Formula & Space group & Functional & Average volume per atom [Å^3/atom] \\
\hline
Ag$_{2}$GeTe$_{3}$ & No. 9 & PBEsol & 30 \\
ZrMo$_{3}$C$_{2}$N$_{2}$ & No. 12 & PET-OMat-S (machine-learned potential) & 11 \\
TiRhSi & No. 62 & PBEsol & 14 \\
ZnTiN$_{2}$ & No. 33 & r2SCAN & 12 \\
YO & No. 166 & SevenNet-0 (machine-learned potential) & 18 \\
PtCo$_{2}$CuRuAl$_{5}$ & No. 8 & PET-OMat-S (machine-learned potential) & 14 \\
Y4BSe2S & Cmmm & PBEsol & 22 \\
Rb$_{2}$K$_{2}$Mg$_{4}$Bi$_{3}$Sb & No. 107 & PBEsol & 34 \\
Cd$_{4}$OSe$_{2}$S & No. 7 & SevenNet-l3i5+D3(BJ) (machine-learned potential) & 24 \\
TiPt$_{2}$Ga & No. 194 & PBEsol & 16 \\
Eu$_{2}$BiSb$_{2}$ & No. 71 & PBEsol & 30 \\
Mg$_{4}$Pd$_{3}$Cu & No. 12 & MACE-MPA-0 (machine-learned potential) & 16 \\